First-principles data

- K adsorbed on free-standing single-layer GaS: r²SCAN+rVV10 (remark: a carrier spreads over the cell; not checked against measurements) binding energy of the free neutral atom to the sheet (positive if bound) 1.36 eV
- S adatom on freestanding monolayer 1T-PtS₂: rev-vdW-DF2 (remark: depends on the cell's size; not checked against measurements) binding energy of the free neutral atom to the sheet (positive if bound) 2.59 eV
- C_ad on free-standing ML h-BN: hybrid DFT (HSE06) (remark: not checked against measurements) binding energy of the free neutral atom to the sheet (positive if bound) 0.89 eV
- in-layer H interstitial defect in free-standing ML 1T-PtSe₂: r²SCAN+rVV10 (remark: not checked against measurements) binding energy of the free neutral atom to the sheet (positive if bound) 1.41 eV
- free-standing 2H-MoS₂ monolayer with an adsorbed Ni atom: r²SCAN+rVV10 (remark: not checked against measurements) binding energy of the free neutral atom to the sheet (positive if bound) 3.28 eV
- free-standing 2H-MoTe₂ monolayer with an adsorbed Se atom: rev-vdW-DF2 (remark: not checked against measurements) binding energy of the free neutral atom to the sheet (positive if bound) 1.85 eV
- Zr adatom on freestanding monolayer 1T-ZrSe₂: hybrid DFT (HSE06) (remark: depends on the cell's size; not checked against measurements) binding energy of the free neutral atom to the sheet (positive if bound) 5.02 eV
- Pt adatom on freestanding monolayer 1T-SnS₂: hybrid DFT (HSE06) (remark: not checked against measurements) binding energy of the free neutral atom to the sheet (positive if bound) 4.17 eV
- intralayer Mn interstitial in free-standing monolayer 2H-WSe₂: rev-vdW-DF2 (remark: the same atoms are lower as another defect; not checked against measurements) binding energy of the free neutral atom to the sheet (positive if bound) 0.51 eV
- free-standing 2H-WS₂ monolayer with an adsorbed Zr atom: rev-vdW-DF2 (remark: the same atoms are lower as another defect; not checked against measurements) binding energy of the free neutral atom to the sheet (positive if bound) 2.53 eV
- single-atom Ti adsorbate on free-standing penta-PdSe₂ monolayer: rev-vdW-DF2 (remark: not checked against measurements) binding energy of the free neutral atom to the sheet (positive if bound) 5.70 eV
- free-standing 2H-MoSe₂ monolayer with an adsorbed Cl atom: hybrid DFT (HSE06) (remark: not checked against measurements) binding energy of the free neutral atom to the sheet (positive if bound) 0.71 eV
- H adatom on freestanding monolayer 1T-HfSe₂: hybrid DFT (HSE06) (remark: depends on the cell's size; not checked against measurements) binding energy of the free neutral atom to the sheet (positive if bound) 1.00 eV
- H adatom on freestanding monolayer 1T-ZrS₂: rev-vdW-DF2 (remark: depends on the cell's size; not checked against measurements) binding energy of the free neutral atom to the sheet (positive if bound) 1.80 eV
- F adatom on freestanding 1L β-arsenene: r²SCAN+rVV10 (remark: not checked against measurements) binding energy of the free neutral atom to the sheet (positive if bound) 2.65 eV